At the r2SCAN on r2SCAN+rVV10 geometries level, a surface Ru atom (bonded to 6 Al and 4 Ru, and to 2 C of the adsorbate; 0.2 Å above the adsorbate-free surface's top heavy atom; one of 2 alike) beside intact adsorbed CpH on clean RuAl(110) surface (adsorbed at a surface density of 1.00 × 10¹⁴ per cm²) shows a ground-state QTAIM charge of Ru of -1.44 e and a Bader charge of Ru with the core hole (hole charge included) of -1.36 e.
At the r2SCAN on r2SCAN+rVV10 geometries level, a surface Ru atom (bonded to H and 9 Ru, and to Al of the adsorbate; 0.1 Å above the adsorbate-free surface's top heavy atom) beside intact adsorbed AlHMe2 on pristine ruthenium (0001) substrate (adsorbed at a surface density of 0.99 × 10¹⁴ per cm²) (remark: at best metastable, as a reacted form is lower) shows a ground-state QTAIM charge of Ru of -0.24 e and a Bader charge of Ru with the core hole (hole charge included) of -0.49 e.